First-principles data

r2SCAN+rVV10 predicts that TiN(100) from a bare start, with 5.6 N per nm² substituted, each by 2 O (in-plane supercell area: 0.71 nm2) (remark: a rebuilt layer, which a real surface needn't reach) has a no. of broken back bonds (whole cell) of 1.

optB88-vdW//r2SCAN+rVV10 gives the reaction [C4H9S]* + Hf(NEtMe)4 → NEtMe* + [C4H9S]Hf(NEtMe)3 (Hf(NEtMe)4 = tetrakis(ethylmethylamido)hafnium) at a full inhibitor layer of butanethiol (bound by BuSH → C4H9S* + ½ H2; 5.7 per nm²), less one molecule per cell, on bare Ru(0001) (1.57 nm² cell) (remark: not checked against measurements; from a constrained structure, not a true saddle) an apparent barrier (transition state vs. separated reactants) of 4.72 eV and an activation barrier from the adsorbed state of 5.73 eV.

LDA predicts that ZrO₂ in space group Pca2₁ (No. 29) (stress-free, uniform polarization reversal with the polar and spacer layers swapping roles) (remark: not checked against measurements) has a spontaneous polarization Ps (half the switched charge along c) of 56.4 μC cm⁻².

HSE06 on r2SCAN+rVV10 geometries gives an unsupported (100) nanosheet comprising 6 cationic layers of antipolar Pbca-Hf₀.₅Zr₀.₅O₂ ((hkl) in the 10.0 × 5.2 × 5.1 Å cell setting, Hf/Zr ordered in alternate planes, 2×1 in-plane supercell, no adsorbates) (remark: not checked against measurements) a specific surface energy (mean of both faces) of 1.65 J m⁻², a relative energy ΔE referenced to monoclinic P21/c bulk of 510.4 meV per cation, an energy of the parent bulk crystal relative to the bulk monoclinic (P21/c) phase of 55.4 meV per cation and an absolute difference in E_vac between the top and bottom surfaces of 0.00 eV.